Calculated properties

Formula & Case & Method & Remark & Quadrupole coupling C_Q of ¹⁷O [MHz] \\
\hline
InGaZnO4 (amorphous) & O atom (bonded to 2 In and 2 Zn; 2.78 Å from the defect) at interstitial H (charge -1; as H on metal; nearest metals Zn at 1.7 Å, In at 2.1 Å, Zn at 2.9 Å, Ga at 3.0 Å and In at 3.2 Å) & LAK on r2SCAN geometries & such values missed their lab check; a learned potential made the glass; usually not the lowest form at this charge; includes a lasting rearrangement of the glass & 2.07 \\